DFT results

Crystal, Symmetry, Case, Functional, Remark, Result
reaction of In(NH2)2Cl with NH3 to form In(NH2)3 and HCl in the gas phase, -, -, ωB97M-V//ωB97X-D3(BJ), -, ΔH_rxn at 298 K 112.2 kJ/mol; ΔG of reaction at 100 °C and 1 bar 115.0 kJ/mol; ΔG of reaction at 200 °C and 1 bar 115.3 kJ/mol; ΔG of reaction at 300 °C and 1 bar 115.3 kJ/mol; ΔG of reaction at 400 °C and 1 bar 115.2 kJ/mol
otherwise hydrogen-covered germanium (001)-(2×1) surface, -, "reaction SiH2CH3* + H* → SiH2* + CH4(g) (elimination from an adsorbed fragment; the group's CH3 leaves with the other site's H) at the two atoms of one dimer (Ge-SiH2CH3 and Ge-H), periodic surface cell, 2.56 nm²", r2SCAN+rVV10, not checked against measurements, "best-site reaction energy, products separated 0.96 eV"
Ir, Fm-3m, K_Ir defect, optB86b-vdW on r2SCAN geometries, not checked against measurements, solution energy of K relative to bulk K 4.80 eV
P63mc GaN containing 2.7×10²¹ cm⁻³ of Hf_Ga substitutional defects (6.25% of Ga sites), -, "neutral dopants on a regular lattice, r2SCAN cell of the dopant-free crystal, SOC off", LAK on r2SCAN geometries, not checked against measurements; the Fermi level is uncertain, electron Fermi energy referenced to the conduction band edge 1.761 eV
V2AlC, P63/mmc, "vacancy-assisted Ag migration, on the Al sublattice, in a pair with one Al vacancy", PBEsol on r2SCAN geometries, not checked against measurements, binding energy of the solute–vacancy pair (positive values mean binding) -0.07 eV
a regular Ge-Ge bond with added 2 H near the interface of GeO2 on Ge(001), -, 1.1 Å into the Ge from interface 1, HISS, one site in one model; a metastable level in HSE06; the passivant doesn't stay bonded at the defect; its depth differs with its charge; the same calculation in HSE06 missed its lab check, "E(+2/+1) − E_V, with E_V of Ge 0.69 eV"
amorphous In-Zn oxide (In:Zn = 2:1), -, "Zn atom (with a share of the trapped electrons; neighbours O at 1.98, 1.98 and 2.18 Å; nearest metal In at 2.58 Å; 1.77 Å from the defect) at an O vacancy (charge 0; the missing O was bonded to 3 In and 1 Zn; nearest metals Zn at 1.8 Å, In at 1.8 Å, In at 2.5 Å, In at 2.7 Å and Zn at 3.8 Å)", LAK on r2SCAN geometries, "such values missed their lab check; a learned potential made the glass; the sign means little, as η is near 1", electric quadrupole interaction constant C_Q(⁶⁷Zn) -18.6 MHz; EFG tensor asymmetry 0.97
monoclinic ZrO2, P21/c, "Cl_O–La_Zr complex, charge -1, spin 1/2, on the O site with 3 Zr at a mean 2.09 Å, about C1 symmetry, nucleus: Cl with 2 Zr at 2.46 to 2.49 Å, 2 O at 2.60 to 2.67 Å and 1 La at 2.78 Å, part of the defect, 2.49 Å from the atom with the most spin", r2SCAN on HSE06 geometries, the isotropic part lacks core polarization; in a test radical the isotropic part was over 25% off the all-electron value, ³⁵Cl isotropic hyperfine coupling constant -1.41 MHz; anisotropic ³⁵Cl hyperfine parameter b (A∥ = a + 2b) -0.22 MHz
AlN, -, "Zn_Al–Zr_Al complex, charge +1, spin 1/2, about Cs symmetry, nucleus: Al with 4 N at 1.87 to 1.90 Å, 1.9 Å from the atom with the most spin, mean of 2 alike", r2SCAN on HSE06 geometries, the isotropic part lacks core polarization, isotropic component of the aluminum-27 hyperfine interaction -21.4 MHz; ²⁷Al dipolar hyperfine coupling b (A_∥ = a_iso + 2b) 0.68 MHz
reaction Al(C2H5)3* → Al(C2H5)2* + C2H5* on Al/Ni-terminated NiAl(110) precovered with 3.0 (EtCp) per nm², -, cell cross-section 1.64 nm^2, rev-vdW-DF2, this method missed its lab check on clean surfaces' barriers; it binds differently on the clean surface; the clean surface's cell may differ in width, "transition-state destabilization relative to the clean surface, both energies referenced to the gas (positive = less stable) 1.43 eV"
Rh(CH2CHCH2)3* → Rh(CH2CHCH2)2(CH2CHCH)* + H* on Rh(111), -, -, RPBE//rev-vdW-DF2, "the barrier may be far too high, as the path may not begin at the reactant's lowest pose; it probably has a faster way to split; the reactant is unbound in this method, so this means little", E_a from the adsorbed reactant 0.63 eV
TaN, P-6m2, Mg_Ta defect, PBEsol on r2SCAN geometries, not checked against measurements, solution energy of Mg relative to bulk Mg and bulk Ta 2.48 eV
β-ZrF4(100), -, "ligand transfer F* + TiBr4 → Br* + TiFBr3, which hands Br to a top Zr atom (originally bonded to 6 F), 1.54 nm² cell", r2SCAN+rVV10, the saddle may be that of another motion, "bromine-zirconium distance in the transition-state geometry, for the bond that forms 2.54 Å; titanium-fluorine distance in the transition-state geometry, for the bond that forms 2.03 Å; r(Ti-Br) at the TS, bond broken 4.25 Å; r(F-Zr) at the TS, bond broken 2.06 Å; ν_imag of the transition state (lower bound) 19 cm-1"
adsorbate-free Ta(110), -, "surface Ta atom (bonded to 10 Ta, and to O and C of the adsorbate; 0.1 Å above the adsorbate-free surface's top heavy atom; one of 4 alike) beside intact adsorbed Mo(CO)6, areal coverage of 0.81 per square nanometer", PBEsol ΔSCF on r2SCAN+rVV10 geometries, "its lab check passed, but had no case like this", Ta 4f7/2 core-level binding energy relative to E_F (calibrated against one experimental peak) 22.28 eV; tantalum 4f7/2 core-electron binding energy shift (ΔCEBE) from the same level in the substrate 0.71 eV
"indium gallium oxide (amorphous, 3 In per 1 Ga)", -, "O atom (bonded to 4 In at 2.18 to 2.35 Å), quenched, defect-free, sample ID 6", HSE06 on r2SCAN geometries, "such values missed their lab check; a learned potential made the glass; the sign means little, as η is near 1", nuclear quadrupole coupling constant C_Q of ¹⁷O 2.43 MHz
a shorted capacitor of wurtzite Al0.67Sc0.33N (0001) between Mo(110) electrodes, -, "8 cation planes thick, ordered alloy with zigzag chains of the rarer cation, bcc Mo strained to fit the film, single domain, with Ga in place of all the outermost cations at its top interface, polarized away from the top interface, planes counted from the interface that the polarization points away from", r2SCAN+rVV10, not checked against measurements; an interface reacted, "layer-projected DOS at the Fermi energy, cation layer 7 0.011 per eV per cation; layer-projected DOS at the Fermi energy, cation layer 8 0.054 per eV per cation"
"In adatom on freestanding perfect graphene, biaxially stretched by 2%", -, at the site where it adsorbs, r2SCAN+rVV10, -, In Bader charge 0.71 e; shortest In-C distance 2.80 Å
HfO2, -, "recoiling Hf atom, monoclinic baddeleyite structure, axes a < b < c, β = 99°, bonded to 7 O, 192-atom cell at 0 K, kicked along [-1 -0.09 0.02], 47° from pointing at a bonded neighbour, on a line that passes 0.8 Å from the O atom 3.5 Å ahead", r2SCAN molecular dynamics, this method missed its lab check in oxides, displacement threshold energy E_d for creating a stable defect of any kind 49.1 eV; displacement threshold T_d for generating any Frenkel pair 49.1 eV
substitutional N on an O site with added H near the amorphous Al2O3/amorphous InGaZnO4 interface, -, "within non-crystalline InGaZnO4, 0.2 Å from interface no. 1", HISS, one site in one model; includes a wider rearrangement of the stack; its depth differs with its charge; the passivant doesn't stay bonded at the defect; an unsure charge correction; not checked against measurements, "energy gain on capture of a free H atom (positive if bound), Fermi level at the a-InGaZnO4 valence band maximum 5.85 eV; energy required to remove the H atom to a free atom, with the Fermi level at midgap of amorphous InGaZnO4 4.07 eV"
fivefold site of GaF3(01-12), -, "ligand transfer F* + HCOOH → HCOO* + HF, which hands HCOO to a top Ga atom (originally bonded to 5 F), 2.01 nm^2 surface supercell", rev-vdW-DF2//r2SCAN+rVV10, not checked against measurements, "adsorption energy before reaction (negative if bound) -1.64 eV; energy of reaction between the separated reactants and the separated products -0.96 eV; energy change from the separated reactants to the products as adsorbed, desorption not included -2.17 eV; desorption energy of the volatile product 1.22 eV"
α-cristobalite SiO2(101) with 4.9 single silanols per nm², -, "reaction O-SbCl2* + Se(SiMe3)2 → O-SbCl(Se(SiMe3))* + SiMe3Cl (ligand swap with a co-reactant; following O-H* + SbCl3 → O-SbCl2* + HCl; the grafted Sb is bonded to one O of the surface), 1.63 nm² cell", r2SCAN+rVV10, -, QTAIM (Bader) charge of the reacting Sb atom at the transition state 1.64 e; QTAIM (Bader) charge of the reacting Cl atom at the transition state -0.70 e; QTAIM (Bader) charge of the reacting Se atom at the transition state -0.93 e; QTAIM (Bader) charge of the reacting Si atom at the transition state 2.75 e
GaP, -, "Zn_Ga–V_P complex, ground-state configuration in each charge state", HSE06 hybrid DFT, not checked against measurements, "P_min (q = -1, E_F at VBM), lowest principal value of the elastic dipole tensor P_ij (P > 0 for expansion) -14.0 eV; intermediate principal double-force moment of the defect (elastic dipole, positive = expansive), charge -1, Fermi level at the top of the valence band -4.9 eV; largest elastic dipole eigenvalue at charge -1, Fermi energy at the valence-band maximum (positive if the lattice expands) -1.4 eV"
clean CoSi2(111) with the surface stacking sequence Si/Co/Si, -, "C atom (bonded to H, 2 C and Hf) of intact adsorbed HfCp(NMe2)3, areal coverage of 0.91 per square nanometer", r2SCAN ΔSCF on r2SCAN+rVV10 geometries, "its lab check passed, but had no case like this; partly dissociated, with a bond stretched by over 18%; the hole is probably overscreened in this small cell; a charge-transfer final state, so the main line may lie higher", C 1s core-level binding energy relative to E_F (calibrated against one experimental peak) 284.05 eV
"diamond(100)-(2×1), with one H on each dimer atom, after adsorbing 7.9 O per nm²", -, 1.01 nm² cell, r2SCAN+rVV10, from a provisional projection, "mean ICOHP of the intact C–C back bonds before modification, for surface C bonded to 1 O of the added atoms -10.07 eV; post-modification mean ICOHP of surviving C-C back bonds at surface C bonded to 1 added O -10.08 eV"